Task: estimate the DFT (r2SCAN) result for CuPtCo$_{2}$O$_{4}$ [P2/m, monoclinic] (SL with (m, n) = (1, 1)).
Answer: density 9.114 g/cm³, mean distance to the nearest neighbour 1.905 Å, lattice constant a 4.888 Å, lattice constant b 2.806 Å, lattice constant c 6.077 Å and β of the conventional cell 105.7 °

Task: estimate the DFT (r2SCAN) result for In$_{8}$BiSb [P$\bar{3}$m1, trigonal] (SL with (m, n) = (1, 1)) (remark: doubtful: differences from other cells or methods may come from unequal k-meshes, smearings or other settings).
Answer: density 7.530 g/cm³, mean distance to the nearest neighbour 3.361 Å, lattice constant a 3.394 Å, lattice constant c 27.62 Å, mean distance from Bi to its 12 nearest neighbours 3.433 Å and mean distance from Sb to its 12 nearest neighbours 3.373 Å

Task: estimate the DFT (r2SCAN) result for ordered Al$_{0.5}$Ga$_{0.5}$Te [P4/nmm, tetragonal] (SL with (m, n) = (4, 4)).
Answer: volume 25 Å³/atom

Q: What does DFT (r2SCAN) give for Sc$_{2}$SeSF$_{2}$ [P2$_{1}$/m, monoclinic] (SL with (m, n) = (4, 4))?
A: The energy of formation is -2.9 eV/atom.

Q: What does r²SCAN+D3(BJ) give for Cs$_{2}$LuScTe$_{4}$ [R$\bar{3}$m, rhombohedral] (SL with (m, n) = (1, 1))?
A: The calculated band gap is 1.3 eV.

Q: What does DFT (r2SCAN) give for Nb$_{2}$NiPt [Pmm2, orthorhombic] (SL with (m, n) = (1, 1))?
A: The energy of formation is -0.4 eV/atom.

Q: What does PBEsol+DMFT give for WPtPd [Imm2, orthorhombic]?
A: The calculated band gap is 0.0 eV.

Q: What does PET-OMat-S (machine-learned potential) give for TiVN$_{2}$ [R$\bar{3}$m, rhombohedral] (SL with (m, n) = (4, 4))?
A: The energy of formation is -1.4 eV/atom.

Q: What does hybrid DFT (HSE06) give for CsRbC2N2 [Pc] (2 + 2 superlattice)?
A: The calculated band gap is 6.3 eV.

Q: What does DFT-PBEsol give for α-AgGaO$_{2}$ [R$\bar{3}$m, rhombohedral]?
A: The energy of formation is -1.3 eV/atom.

Task: estimate the MACE-MPA-0 (machine-learned potential) result for KRbEu$_{2}$O$_{4}$ [P2/m, monoclinic] (SL with (m, n) = (1, 1)).
Answer: energy of formation -2.4 eV/atom

Q: What does PET-OMat-S (machine-learned potential) give for Ca2LaScCu2Se6 [Pm] (1 + 1 superlattice)?
A: The shear modulus (Hill average) is 20.86 GPa, the Young's modulus (Hill average) is 54.71 GPa, the highest zone-centre vibration of the computed cell is 232.8 cm⁻¹, the Poisson's ratio (Hill average) is 0.311, the longitudinal speed of sound in a polycrystal is 3.934 km/s and the transverse speed of sound in a polycrystal is 2.060 km/s.

Task: estimate the PBEsol+D3 result for NaLiPbGeBr$_{3}$Cl$_{3}$ [R3, rhombohedral] (SL with (m, n) = (2, 2)) (remark: doubtful: it includes the strain energy of another functional's geometry).
Answer: energy of formation -1.4 eV/atom

Task: estimate the DFT (r2SCAN) result for Cu5Au5Sn2 [P21] (2 + 2 superlattice).
Answer: density 13.35 g/cm³, mean distance to the nearest neighbour 2.634 Å, lattice constant a 7.597 Å, lattice constant b 4.698 Å, lattice constant c 10.74 Å and β of the conventional cell 91.46 °

Task: estimate the DFT (r2SCAN) result for MgHgCd2Se4 [P2221] (2 + 2 superlattice).
Answer: energy of formation -0.8 eV/atom

Task: estimate the DFT (r2SCAN) result for Pb$_{2}$CdSnSe$_{4}$ [P2/m, monoclinic].
Answer: energy of formation -0.6 eV/atom